Computed values

Q: What does r2SCAN+rVV10 give for AgInZrBr₆ in P3̄1c?
A: The principal EFG component Vzz at the Zr site is -0.39 ×10²¹ V/m², the Zr quadrupolar asymmetry parameter ηQ is 0.00, the magnitude of e²qQ/h at the Zr site is 1.67 MHz, the highest ν_NQR(Zr) is 0.501 MHz, the principal EFG component Vzz at the Br site is 12.2 ×10²¹ V/m² and the Br quadrupolar asymmetry parameter ηQ is 0.88.